First-principles data

amorphous HfO₂ with 6.7 OH per 100 Å² of surface, reaction Hf(NMe2)4 → HfC8H24N4(H)* (in which the surface's O-H bond parts, with what it took from the surface in brackets; Hf(NMe2)4 = tetrakis(dimethylamido)hafnium) at a full inhibitor layer of HCOOH (bound by HCOOH + OH* → CHO2* + H2O; 6.7 per nm²), less one molecule per cell,, 1.19 nm² periodic slab model by r²SCAN+rVV10 (remark: an unconfirmed saddle; one patch of a glass that a learned potential made) → N–H distance of the forming or breaking bond in the activated complex 1.58 angstrom, O–H distance of the forming or breaking bond in the activated complex 1.07 angstrom